According to DFT-PBE, Al substituting for Li (next to 4 Ag and 4 Li) in Li4Ag2PbBi (R3m) (1 in 16) (remark: doubtful: it includes the strain energy of another functional's geometry) has a substitutional energy of 1.09 eV.

According to PBE+D3(BJ), Sb substituting for Sn in 1T-SnSe2 (P-3m1) (1 in 9) (remark: doubtful) has a substitutional energy of 0.61 eV.

At the DFT-PBE level, a substitutional Cd impurity at the Ag site in AgAlSe2 (I2_12_12_1) (under -1.5% of biaxial strain in the (100) plane, 1 in 8) shows a substitutional energy of 0.61 eV.

At the PET-OMAD-S (machine-learned potential) level, Hf substituting for Ge in GeSi3O8 (P2/m) (1 in 4) shows a substitutional energy of -3.67 eV.

At the PET-OMat-S+D3(BJ) (machine-learned potential) level, a substitutional N impurity at the S site (site 1 of 2) in SSeSn (P3m1) (1 in 8) shows a substitutional energy of 2.73 eV.

At the DFT-PBE level, a substitutional Sb impurity at the Te site in cubic TeZn (1 in 16) (remark: doubtful) shows a substitutional energy of 1.46 eV.

According to DFT-PBE, a substitutional Pb impurity at the Ta site in Mo4ScTa (F-43m) (1 in 4) has a substitutional energy of 1.74 eV.

According to DFT (LDA), a substitutional Sb impurity at the Si site (site 1 of 4) in C5Si4Sn (P3m1) (1 in 16) (remark: doubtful: it includes the strain energy of another functional's geometry) has a substitutional energy of 3.68 eV.

According to MACE-MPA-0 (machine-learned potential), a substitutional Ni impurity at the Ir site in AlCu6Ir (P4/mmm) (1 in 4) has a substitutional energy of -0.32 eV.

According to MACE-MPA-0 (machine-learned potential), a substitutional La impurity at the Bi site (site 2 of 2) in Bi2O6PbSn (R3) (1 in 8) has a substitutional energy of -5.72 eV.

At the DFT (LDA) level, Zn substituting for Al in Al2PSb (P-4m2) (1 in 16) (remark: doubtful: it includes the strain energy of another functional's geometry) shows a substitutional energy of 1.04 eV.

According to DFT-PBEsol, Ge substituting for Al in Cu2InAlO4 (R-3m) (1 in 4) has a substitutional energy of 4.45 eV.

At the DFT-PBE level, a substitutional Bi impurity at the Te site in Pt2S2SeTe (Pm) (1 in 8) (remark: doubtful: it includes the strain energy of another functional's geometry) shows a substitutional energy of 0.14 eV.

According to DFT-PBE, a substitutional Si impurity at the P site (next to 3 Al and 1 Ga) in AlGa2P3 (P6_3mc) (1 in 18) (remark: doubtful: it includes the strain energy of another functional's geometry) has a substitutional energy of 2.36 eV.

At the DFT-r2SCAN level, Sb substituting for Mo in Ti2NbMoN4 (P-3m1) (1 in 4) shows a substitutional energy of 5.04 eV.

At the PET-OMAD-S (machine-learned potential) level, a substitutional Nb impurity at the Mo site in HfLi2MoO6 (R3) (1 in 4) shows a substitutional energy of -1.22 eV.

According to PBE+D3(BJ), a substitutional As impurity at the Se site (site 1 of 4) in Mo4S3Se4Te (Cm) (1 in 8) has a substitutional energy of 1.42 eV.

At the PBE+D3(BJ) level, a substitutional As impurity at the Se site in Se2Ta (P6_3/mmc) (1 in 16) shows a substitutional energy of 1.66 eV.

According to DFT-PBE, a substitutional Sn impurity at the In site in Cu2InO4Sc (P-3m1) (under -1% of biaxial strain in the (0001) plane, 1 in 4) (remark: doubtful: it includes the strain energy of another functional's geometry) has a substitutional energy of 0.56 eV.

At the DFT-PBEsol level, a substitutional Cu impurity at the Zn site in B3 OZn (1 in 16) shows a substitutional energy of 2.71 eV.

According to DFT-PBEsol, a substitutional Sr impurity at the La site in rock-salt LaP (Fm-3m) (1 in 16) has a substitutional energy of 1.59 eV.

At the DFT-r2SCAN level, a substitutional Cu impurity at the Zn site (site 5 of 5) in Mg2O7Zn5 (R3m) (1 in 15) shows a substitutional energy of 2.58 eV.

At the DFT-PBE level, a substitutional Se impurity at the Te site in MoReS3Te (P3m1) (1 in 4) (remark: doubtful: it includes the strain energy of another functional's geometry) shows a substitutional energy of -1.06 eV.

At the DFT-PBEsol level, a substitutional B impurity at the C site in CHfN3Zr3 (P3m1) (1 in 4) shows a substitutional energy of 1.36 eV.